When P3121 GeO2(10-11) on I-43m Li3NbO4(110) is calculated with r²SCAN+rVV10 with HSE06 band edges, the valence-band offset (GeO2 minus Li3NbO4) is -1.19 eV and the conduction-band offset (GeO2 minus Li3NbO4) is -1.24 eV.
We ran r²SCAN+rVV10 with HSE06 band edges on a LaB6 (111) contact to SiO2 (101) (I-42d) (remark: this method failed a lab check: a barrier's change between two metals on one substrate) and found that its barrier height ΦBn is 3.38 eV and its barrier height ΦBp is 4.44 eV.
We ran HSE06 + spin-orbit coupling on the interface of Ga0.4375In0.5625As with In0.5625Al0.4375As0.9375Sb0.0625 grown on InP(001) and found that its conduction-band offset (In0.5625Al0.4375As0.9375Sb0.0625 minus Ga0.4375In0.5625As) is 0.423 eV, its valence-band offset (Ga0.4375In0.5625As minus In0.5625Al0.4375As0.9375Sb0.0625) is 0.147 eV, its calculated Eg(In0.5625Ga0.4375As) is 0.601 eV and its calculated Eg(In0.5625Al0.4375As0.9375Sb0.0625) is 1.17 eV.
When Y2C (0001) deposited on rhombohedral InSe (0001) is calculated with r²SCAN+rVV10, the shortest interatomic distance across the interface is 2.93 angstrom and the interface dipole is -0.187 eV.
We ran r²SCAN+rVV10 with HSE06 band edges on a film of hexagonal BN (0001) on GeF2 (101) and found that its valence-band offset (BN minus GeF2) is 0.0395 eV and its conduction-band offset (BN minus GeF2) is 0.415 eV.
When P-3m1 SrMg2As2(0001) on Cm ScAl3N4(010) [wurtzite (11-20)] is calculated with r²SCAN+rVV10, the work of separation per unit area is 1.58 J/m^2, the shortest interatomic distance across the interface is 1.99 angstrom and the interface dipole is -0.241 eV.
We ran r2SCAN meta-GGA on an YSi contact on In2AsP (001) and found that its interface energy E_int is -0.331 J/m^2.
We ran r²SCAN+rVV10 on Ag (100) deposited on CaH2 (001), fit 3 (remark: this method failed a lab check: work of separation) and found that its work of separation per unit area is 0.936 J/m^2.